With hybrid DFT (HSE06), we obtain for Na₁₃C₄F₁₂ (P4/mmm) a calculated min. direct gap of 3.44 eV.

Calculations on KBr₂Cl (C2/m) with DFT (r2SCAN) yield an ε_∞ of 4.31.

Calculations on Li2Th(CN2)3 (P6322) with DFT (r2SCAN) yield a heat of formation of -0.74 eV atom⁻¹.

With r2SCAN+rVV10, we obtain for BaB₂F₈ (I4/m) a heat of formation of -3.49 eV atom⁻¹.

With DFT (r2SCAN), we obtain for Hg₆B₄O₉ (R3) a density of 7.31 g/cc and an E_coh of 4.26 eV atom⁻¹.

Calculations on SnNaTe (P3̄m1) with vdW-DF3-opt2 yield a density of 3.98 g/cc, a formation energy ΔE_cp relative to the most competing phases of 145 meV atom⁻¹ and a N(E_F) of 0.12 per eV per atom.

Calculations on schafarzikite-type ZnSb₂O₄ with r2SCAN+rVV10 yield a heat of formation of -1.52 eV atom⁻¹.

With r2SCAN+rVV10, we obtain for Tb2CdO2Cl4 (P-3m1) a density of 5.28 g/cc and a formation energy ΔE_cp relative to the most competing phases of 17 meV atom⁻¹.

Calculations on MoVH₄ (P4/mmm) with DFT (r2SCAN) yield a heat of formation of -0.12 eV atom⁻¹.

With hybrid DFT (HSE06), we obtain for Mo₂NaK₃O₈ (C2/c) a calculated min. direct gap of 5.98 eV.

With r2SCAN+rVV10, we obtain for Cs₃P₂F₁₂Br (R3̄c) a net spin moment of 0.00 μB/atom.

Calculations on FeTlO₂ (I4̄2d) with r2SCANh yield an electronic band gap (r2SCANh hybrid meta-GGA) of 3.10 eV and a difference between the direct and fundamental band gaps (r2SCANh) of 0.08 eV.